Simulation summary

## Ga₆InAs₇ [Cm, no. 8]
PBEsol+D3(BJ) results
theoretical gap between filled and empty levels: 0.082 eV

## wolframite-type scandium tantalate, Se incorporated on the Sc sublattice, 1 in 4
DD-r2SCANH results
theoretical gap between filled and empty levels: 2.817 eV
net spin moment of the cell: 1 μB

## In₇P₂As₂Sb₃ [P1, no. 1], neutral In vacancy (site 1 of 7), 28-atom cell
PBEsol results
theoretical gap between filled and empty levels: 0.000 eV

## Pb₈S₅Se₃ [P1, no. 1], In incorporated on the Pb sublattice (site 3 of 8), 1 in 16
LDA results
theoretical gap between filled and empty levels: 0.000 eV
theoretical widest gap near the Fermi level: 0.266 eV